At the r2SCAN+rVV10 level, the reaction Si-Si + CH3OH → Si-OCH3 + H-Si of one molecule with one Si-Si bond in a-Si:H supercell of composition H12Si108 (hydrogen atomic fraction 10%) (at one 2.47 Å bond picked for a low transition state, with the attacked Si bonded to 4 Si, and the leaving Si to 4 Si at angles of 102°, 104° and 135° to the bond, at the transition state) (remark: a learned potential made the glass; other bonds change too; the highest of 3 saddles) shows a Bader charge of the attacked Si of -0.05 e, a Bader charge of the leaving Si of 0.06 e, a Bader charge of the molecule's O of -1.32 e and a Bader charge of the transferred H of -0.01 e.
At the r2SCAN+rVV10 level, the reaction Si-O + NH3 → Si-NH2 + H-O of one molecule with one Si-O bond in a-TiSi2O6 (at one 1.61 Å bond picked for a low product, with the attacked Si bonded to 4 O, and the leaving O to 1 Si and 1 Ti at an angle of 159° to the bond, at the transition state) (remark: a learned potential made the glass; other bonds change too; the highest of 3 saddles) shows a Bader charge of the attacked Si of 3.22 e, a Bader charge of the leaving O of -1.24 e, a Bader charge of the molecule's N of -1.60 e and a Bader charge of the transferred H of 0.63 e.
At the r2SCAN+rVV10 level, the reaction Si-O + CH3OH → Si-OCH3 + H-O of one molecule with one Si-O bond in amorphous HfSiO4 (at one 1.6 Å bond picked for a low transition state, with the attacked Si bonded to 4 O, and the leaving O to 1 Si and 1 Hf at an angle of 151° to the bond, with the molecule beside it, before it reacts) (remark: a learned potential made the glass; other bonds change too) shows a Bader charge of the attacked Si of 3.22 e, a Bader charge of the leaving O of -1.48 e, a Bader charge of the molecule's O of -1.24 e and a Bader charge of the transferred H of 0.66 e.
According to r2SCAN+rVV10, the reaction Si-O + HCl → Si-Cl + H-O of one molecule with one Si-O bond in densified non-crystalline SiO2 (at one 1.64 Å bond picked for a low transition state, with the attacked Si bonded to 4 O, and the leaving O to 2 Si at an angle of 133° to the bond, at the transition state) (remark: the glass is a bond-switching model; a higher saddle may lie on the way) has a Bader charge of the attacked Si of 3.22 e, a Bader charge of the leaving O of -1.56 e, a Bader charge of the molecule's Cl of -0.68 e and a Bader charge of the transferred H of 0.63 e.